First-principles data

Formula & Symmetry & Method & Median energy of optical excitations [eV] \\
\hline
tetragonal SrHfO3 (strontium hafnium oxide) & P4/mbm, no. 127 & r2SCAN & 9.517 \\
orthorhombic ordered Hg0.2Zn0.8S0.2Se0.8 & F222, no. 22 & PBEsol & 4.733 \\
tetragonal Ca4GeTe5 & I4/mmm, no. 139 & HSE06 & 4.117 \\
orthorhombic Li2SiS3 & Imm2, no. 44 & PBEsol & 6.774 \\